Computed values

We ran LDA on the (10-10) facet of breithauptite (NiSb) (thickness t = 10.2 Å) and found that its surface energy is 1.11 J/m².

We ran PET-MAD-S 1.6 (machine-learned potential) on the (001) facet of O<sub>2</sub>Ti (Pnma) (thickness t = 9.0 Å) and found that its surface energy is 0.84 J/m². When O2Ti (rutile, P42/mnm) is measured, the mean surface energy is 2.2 J/m² (calorimetry).

We ran LDA on the (001) facet of Fe (Fm-3m) (thickness t = 3.4 Å) (remark: doubtful) and found that its surface energy is 4.08 J/m². In experiments on Fe (Im-3m), the mean surface energy is 1.95 J/m².

We ran r2SCAN on the (10-10) facet of BiKS<sub>2</sub> (R-3m) (thickness t = 7.2 Å) and found that its surface energy is 0.52 J/m².

When the (010) facet of B19′ NiTi (thickness t = 7.9 Å) is calculated with EAM (force field), the surface energy is 1.63 J/m².

When the (11-20) facet of AlInPSb (R3m) (thickness t = 8.5 Å) is calculated with revTPSS (remark: doubtful: it includes the strain energy of another functional's geometry), the surface energy is 0.53 J/m².

We ran CHGNet 0.3.0 (machine-learned potential) on the (10-10) facet of BiCu (P6<sub>3</sub>/mmc) (thickness t = 15.0 Å) and found that its surface energy is 0.37 J/m².

We ran PET-OMat-S (machine-learned potential) on the (11-20) surface of ScGaN2 (P3m1) (8.4 Å film) and found that its surface energy is 1.30 J/m².